r2SCAN run on a-InZnO (In:Zn = 1:2), O atom (bonded to 1 In and 4 Zn; to 1 In and 3 Zn without the defect; 2.89 Å from the defect) at an O vacancy holding one H (charge +1; as H on metal; the missing O was bonded to 1 In and 3 Zn; nearest metals Zn at 1.9 Å, Zn at 2.0 Å, In at 2.3 Å, Zn at 2.6 Å and Zn at 3.4 Å) (remark: not checked against measurements; a learned potential made the glass; without the cell's charged background, about 0.2 eV higher per unit of positive charge; with the core hole its sign may differ) finished: initial-state O 1s binding-energy shift (relative to its element's mean in the defect-free film) = 0.42 eV, initial-state O 1s binding-energy shift (relative to the same atom without the defect) = -0.25 eV
r2SCAN run on amorphous Ga-Zn oxide (Ga:Zn = 1:1), O atom (bonded to 3 Ga; 3.11 Å from the defect) at an O vacancy holding two H (charge 0; as two H on metals; the missing O was bonded to 2 Ga and 1 Zn; nearest metals Ga at 1.8 Å, Ga at 1.9 Å, Zn at 2.4 Å, Zn at 2.6 Å and Ga at 3.4 Å) (remark: not checked against measurements; a learned potential made the glass; includes a lasting rearrangement of the glass; with the core hole its sign may differ) finished: initial-state O 1s binding-energy shift (relative to its element's mean in the defect-free film) = 0.28 eV, initial-state O 1s binding-energy shift (relative to the same atom without the defect) = 0.01 eV
r2SCAN run on a-GaZnO (Ga:Zn = 1:5), O atom (bonded to 1 Ga and 3 Zn; 2.68 Å from the defect) at an O vacancy (charge 0; the missing O was bonded to 2 Ga and 1 Zn; nearest metals Ga at 1.5 Å, Ga at 1.5 Å, Zn at 2.1 Å, Zn at 3.0 Å and Zn at 3.4 Å) (remark: not checked against measurements; a learned potential made the glass; with the core hole its sign may differ) finished: initial-state O 1s binding-energy shift (relative to its element's mean in the defect-free film) = 0.30 eV, initial-state O 1s binding-energy shift (relative to the same atom without the defect) = -0.10 eV
r2SCAN run on a-InGaO (In:Ga = 3:1), O atom (bonded to 4 In; 3.24 Å from the defect) at an O vacancy holding one H (charge -1; as H on metal; the missing O was bonded to 4 In; nearest metals In at 2.0 Å, In at 2.3 Å, In at 2.3 Å, In at 2.3 Å and In at 3.6 Å) (remark: not checked against measurements; a learned potential made the glass; it may ionize in a larger cell; metals trap two of the electrons, and in HSE06 such forms are almost never as stable as charge +1; without the cell's charged background, about 0.2 eV higher per unit of positive charge; with the core hole its sign may differ) finished: initial-state O 1s binding-energy shift (relative to its element's mean in the defect-free film) = -0.19 eV, initial-state O 1s binding-energy shift (relative to the same atom without the defect) = 0.06 eV
r2SCAN run on a-InZnO (In:Zn = 1:5), O atom (of a hydroxyl; neighbours Zn at 2.06 Å (which has 4 O), Zn at 2.14 Å (5 O), Zn at 2.15 Å (4 O); H at 0.976 Å; 0.98 Å from the defect) at interstitial H (charge -1; as a hydroxyl; nearest metals Zn at 2.4 Å, Zn at 2.5 Å, Zn at 2.7 Å, Zn at 2.8 Å and In at 2.8 Å) (remark: not checked against measurements; a learned potential made the glass; it may ionize in a larger cell; metals trap two of the electrons, and in HSE06 such forms are almost never as stable as charge +1; includes a lasting rearrangement of the glass; without the cell's charged background, about 0.2 eV higher per unit of positive charge; with the core hole its sign may differ) finished: initial-state O 1s binding-energy shift (relative to its element's mean in the defect-free film) = 0.84 eV, initial-state O 1s binding-energy shift (relative to the same atom without the defect) = 0.84 eV
r2SCAN run on amorphous Ga-Zn oxide (Ga:Zn = 1:2), O atom (bonded to 2 Ga and 1 Zn; 3.37 Å from the defect) at interstitial H (charge +1; as a hydroxyl; nearest metals Zn at 2.3 Å, Zn at 2.4 Å, Ga at 2.5 Å, Zn at 2.8 Å and Zn at 3.0 Å) (remark: not checked against measurements; a learned potential made the glass; without the cell's charged background, about 0.2 eV higher per unit of positive charge; with the core hole its sign may differ) finished: initial-state O 1s binding-energy shift (relative to its element's mean in the defect-free film) = 0.06 eV, initial-state O 1s binding-energy shift (relative to the same atom without the defect) = 0.03 eV
r2SCAN run on amorphous oxide with a metal composition of In:Ga:Zn = 2:3:1, O atom (bonded to 1 In, 1 Ga and 1 Zn; to 1 In, 1 Ga and 2 Zn without the defect; 2.23 Å from the defect) at an O vacancy (charge +2; the missing O was bonded to 2 Ga and 1 Zn; nearest metals Ga at 1.7 Å, Ga at 2.3 Å, Zn at 2.5 Å, Ga at 3.4 Å and Zn at 3.7 Å) (remark: not checked against measurements; a learned potential made the glass; includes a lasting rearrangement of the glass; without the cell's charged background, about 0.2 eV higher per unit of positive charge; with the core hole its sign may differ) finished: initial-state O 1s binding-energy shift (relative to its element's mean in the defect-free film) = 0.34 eV, initial-state O 1s binding-energy shift (relative to the same atom without the defect) = -0.17 eV
r2SCAN run on amorphous InGaZnO4 of low density (5.53 g/cm³), O atom (bonded to 1 In, 1 Ga and 2 Zn; 2.47 Å from the defect) at an O vacancy with one H 2.2 Å away (charge -1; as H on metal; the missing O was bonded to 2 In and 1 Ga; the metals nearest to the vacant site are In at 1.4 Å, In at 1.9 Å, Ga at 2.9 Å, Zn at 3.0 Å and Ga at 3.1 Å) (remark: not checked against measurements; a learned potential made the glass; it may ionize in a larger cell; metals trap two of the electrons, and in HSE06 such forms are almost never as stable as charge +1; without the cell's charged background, about 0.2 eV higher per unit of positive charge; with the core hole its sign may differ) finished: initial-state O 1s binding-energy shift (relative to its element's mean in the defect-free film) = 0.09 eV, initial-state O 1s binding-energy shift (relative to the same atom without the defect) = -0.10 eV
r2SCAN run on amorphous oxide with a metal composition of In:Ga:Zn = 1:4:1, O atom (bonded to 3 Ga; 2.53 Å from the defect) at interstitial H (charge -1; as H on metal; nearest metals Zn at 1.6 Å, Ga at 1.8 Å, Ga at 2.4 Å, Ga at 2.8 Å and Ga at 2.9 Å) (remark: not checked against measurements; a learned potential made the glass; usually not the lowest form at this charge; includes a lasting rearrangement of the glass; without the cell's charged background, about 0.2 eV higher per unit of positive charge; with the core hole its sign may differ) finished: initial-state O 1s binding-energy shift (relative to its element's mean in the defect-free film) = 0.03 eV, initial-state O 1s binding-energy shift (relative to the same atom without the defect) = -0.28 eV
r2SCAN run on amorphous oxide with a metal composition of In:Ga:Zn = 1:3:6, O atom (bonded to 1 Ga and 2 Zn; to 1 In, 1 Ga and 1 Zn without the defect; 2.77 Å from the defect) at an O vacancy holding one H (charge -1; as H on metal; the missing O was bonded to 1 Ga and 2 Zn; nearest metals Ga at 1.8 Å, Zn at 1.9 Å, Zn at 2.5 Å, Ga at 2.9 Å and Zn at 3.4 Å) (remark: not checked against measurements; a learned potential made the glass; it may ionize in a larger cell; metals trap two of the electrons, and in HSE06 such forms are almost never as stable as charge +1; without the cell's charged background, about 0.2 eV higher per unit of positive charge; with the core hole its sign may differ) finished: initial-state O 1s binding-energy shift (relative to its element's mean in the defect-free film) = -0.01 eV, initial-state O 1s binding-energy shift (relative to the same atom without the defect) = -0.25 eV